Calculations on SiF3CH3 adsorbed on Si-terminated Mo5Si3(110) with rev-vdW-DF2 yield a ΔZPE_ads of 0.01 eV, a q_ads (Bader) of -0.07 e, an adsorption-induced work function change at a coverage of one adsorbate per 1.01 nm² of 0.02 eV and a highest-frequency harmonic mode of the adsorbate of 3036 1/cm.